Compound & Case & Functional & Remark & Result \\
\hline
hydroxylated monoclinic HfO$_{2}$($\bar{1}$11) with 2.3 terminal and 2.3 bridging OH/nm² & reaction O-H* + O-Ga(OH)2* → (O)2Ga(OH)* + H2O (condensation; following O-H* + GaMe3 → O-GaMe2* + CH4 and then O-GaMe2* + H2O → O-GaMe(OH)* + CH4 and then O-GaMe(OH)* + H2O → O-Ga(OH)2* + CH4; the grafted Ga is bonded to one O and one OH of the surface), cell cross-section 1.31 nm² parallel to the surface & RPBE//r²SCAN+rVV10 & not checked against measurements & reaction energy including product desorption 1.79 eV; energy of reaction to the adsorbed products (desorption not included) 1.11 eV; energy needed to release the adsorbed product into the gas phase 0.68 eV \\
a-GeSe & reaction Ge-Se + HCl → Ge-Cl + H-Se of one molecule with one Ge-Se bond, lowest obtained in a survey of bonds of the same type & PBE0-D3(BJ) on r²SCAN+rVV10 geometries & the same calculation in r2SCAN+rVV10 missed its lab check on reaction energies; a learned potential made the glass & energy of reaction from the separated gas molecule and glass, negative when energetically favored -0.22 eV \\
clean Ge(001)-(2×1) apart from the reaction site & reaction PH* → P* + H* (decomposition of an adsorbed fragment; the group's H moves to a surface Ge atom that is bonded to its site) bridging neighbouring atoms of two dimers in one row (Ge and Ge), cell cross-section 2.56 nm² parallel to the surface & rev-vdW-DF2//r²SCAN+rVV10 & not checked against measurements; other bonds change too; the surface rearranged as it relaxed & ΔE$_{rxn}$ 0.34 eV \\
Si(100)-(2×1):H, one H per surface dimer atom & reaction Si-H* + FeCp2 → Si-Fe(C5H5)* + CpH (ligand exchange on a hydrogen-ended surface), cell cross-section 1.18 nm² parallel to the surface & r²SCAN+rVV10 & not checked against measurements; its electronic state is in doubt & overall reaction energy, from separated reactants to separated products 1.68 eV; energy needed to release the adsorbed product into the gas phase 0.23 eV \\
α-cristobalite SiO$_{2}$(101) with a surface fluorine density of 4.9 nm⁻² & etch step (*O)2SiF2 + ClF3(g) → (*O)SiF3 + *OClF2 (ClF3 breaking the Si-O back bond; once the site has reacted with 1 HF), computational cell spanning 1.63 nm² in the surface plane & RPBE//r²SCAN+rVV10 & not checked against measurements & reaction energy from separated reactants to product at the most favorable site found 0.29 eV \\
elementary step CCHCC* → CCCC* + H* at the Al/Ru-terminated (110) surface of RuAl & - & r²SCAN+rVV10//rev-vdW-DF2 & not checked against measurements; the slab's lower magnetic state isn't used & ΔE$_{r}$ (each adsorbed species calculated separately) 0.07 eV \\
BPSG dielectric containing three boron and two phosphorus atoms per 14 silicon atoms (represented by Si$_{28}$B$_{6}$P$_{4}$O$_{75}$) & reaction B-O + CH3OH → B-OCH3 + H-O of one molecule with one B-O bond, 3 typical bonds, averaged & r²SCAN+rVV10 & this method missed its lab check on reaction energies; the glass is a bond-switching model; at some sites the attacked bond doesn't fully break; at some sites the energy may include a settling of the glass & energy of reaction from the separated gas molecule and glass, negative when energetically favored -0.08 eV \\
elementary step SiH$_{3}$F* → SiH$_{3}$* + F* on the Si-terminated (210) surface of HfSi (cell with b < c < a) & - & rev-vdW-DF2 & not checked against measurements & ΔE$_{r}$ (each adsorbed species calculated separately) -0.27 eV \\
reaction Sc(Me-amd)2* → Sc(CH3NC(CH3)NCH2)(Me-amd)* + H* on Sc/Si-terminated ScSi(010) (axes c < a < b) & Me-amd: N,N'-dimethylacetamidinate & rev-vdW-DF2 & this method puts whole depositions too far uphill & ΔE$_{r}$ (each adsorbed species calculated separately) 0.05 eV \\
CH$_{3}$CCH$_{2}$* → CH$_{2}$CCH$_{2}$* + H* on the Mo/Si-terminated (110) surface of tetragonal MoSi$_{2}$ & - & rev-vdW-DF2 & not checked against measurements & ΔE$_{r}$ (each adsorbed species calculated separately) 0.03 eV \\
elementary step HfH(NH$_{2}$)* → Hf(NH$_{2}$)* + H* at the Hf/N-terminated (100) surface of HfN & - & RPBE//rev-vdW-DF2 & this method puts whole depositions too far uphill & ΔE$_{r}$ (each adsorbed species calculated separately) 0.88 eV \\
a-InGaZnO$_{4}$ & reaction Zn-O + CH3OH → Zn-OCH3 + H-O of one molecule with one Zn-O bond, lowest obtained in a survey of bonds of the same type & PBE0-D3(BJ) on r²SCAN+rVV10 geometries & the same calculation in r2SCAN+rVV10 missed its lab check on reaction energies; a learned potential made the glass; the search is unsure in glasses with a metal; the attacked bond doesn't fully break & energy of reaction from the separated gas molecule and glass, negative when energetically favored 0.31 eV \\
clean Ni(100) slab & etch step CCl4(g) → CCl (on 4 Ni) + 3 Cl (each on 4 Ni) (CCl4 breaking its C-Cl bond), simulation cell with a 0.96 nm² cross-section parallel to the surface & RPBE//r²SCAN+rVV10 & not checked against measurements & E(product) − E(separated reactants) -5.81 eV \\
the reaction Al(CH3)3* → Al(CH3)2* + CH3* on Al/Sc-terminated Al3Sc(111) precovered with 3.0 (Cp) per nm² & 2.03 nm² cell & optB88-vdW//rev-vdW-DF2 & this method puts whole depositions too far uphill; the surface itself rearranges; may include a further rebuilding of the surface & ΔE$_{r}$ (each adsorbed species calculated separately) -0.37 eV \\
the reaction Al(C2H5)I* → AlI* + C2H5* on Al/Cu-terminated θ-CuAl2(101) & - & rev-vdW-DF2 & this method puts whole depositions too far uphill & ΔE$_{r}$ (each adsorbed species calculated separately) 0.14 eV \\
reaction MoH2Cp2* → MoHCp2* + H* on Mo(111) & - & r²SCAN+rVV10//rev-vdW-DF2 & this method puts whole depositions too far uphill; an adsorbate's ring lies on the surface, and has nearly left its metal & ΔE$_{r}$ (each adsorbed species calculated separately) -0.02 eV \\